Computed values

When cyclo[C(CH2CH2)CHCHCHCH](ads) + O(ads) → cyclo[C(CH2CH)CHCHCHCH](ads) + OH(ads) on Ir(100) is calculated with harmonic transition-state theory on RPBE//rev-vdW-DF2, the log10(k_rev/s⁻¹) at 300 °C, per site at unit coverages is 2.8.